Calculations on NaLi2B3C3 [Pnma] with r2SCAN meta-GGA yield a bulk modulus B of 151 GPa.
Calculations on VFe4Co3Be16 [P-43m] (double counting: fixed, bands: r2scan, kelvin: 600) with r2SCAN+DMFT at 600 K with a fixed double counting, paramagnetic yield an energy gap from paramagnetic DMFT of 0.0 eV, a maximum single-axis long-lived local moment of the paramagnetic phase from DMFT of 0.60 Bohr magnetons and a largest single-axis instantaneous local moment from dynamical mean-field theory of 1.86 Bohr magnetons.
With r2SCAN meta-GGA, we obtain for MnAu6Zn [Cmcm] a crystal density of 16.06 g/cm^3, an E_hull (compound itself excluded from the hull) of 22 meV/atom, an atomisation energy per atom of 3.33 eV/atom and a DOS(EF) of 0.24 per eV per atom.
Calculations on Li2Ba2Se3 [Pbam] (non-spin-polarized) with r2SCAN meta-GGA yield a volume of 27.2 Å³/atom.
Calculations on the (211) surface of Nb2Fe [I4/mmm] with DFT (PBEsol) yield an E_vac − EF of 3.94 eV.
With r2SCAN meta-GGA, we obtain for LiCu2NbS4 [I-4] a volume of 21.8 Å³/atom.
With optB86b-vdW, we obtain for Cu2GeSb2S6 [P1] (non-spin-polarized) a formation enthalpy of -0.26 eV/atom.
With HSE06 hybrid DFT, we obtain for MnGe2O4(AsO4) [P1] a formation enthalpy of -1.52 eV/atom.
Calculations on the Nb3Al(101) surface [P42/n] with r2SCAN meta-GGA yield an E_vac − EF of 4.30 eV.
Calculations on TlGaSe2 [I-4m2] with HSE06 hybrid DFT yield a calculated lowest direct bandgap of 1.74 eV and a calculated band gap including spin-orbit coupling of 1.03 eV. In the lab, TlGaSe2 (C2/c) shows a band gap of 1.93 eV (indirect).
With r2SCAN meta-GGA, we obtain for Na3Sr5Nb4V4O24 [C2] a maximum on-site magnetic moment of 0.89 Bohr magnetons, a saturation magnetization of 0.12 T, a magnitude of the spin polarization at the Fermi level of 100 % and an energy by which FM order is favored over the best competing order of 9 meV per magnetic atom.
With r2SCAN+rVV10, we obtain for HfTe3 [P21/m] (no spin) a crystal density of 8.00 g/cm^3, an atomisation energy per atom of 4.28 eV/atom and a DOS(EF) of 0.304 per eV per atom.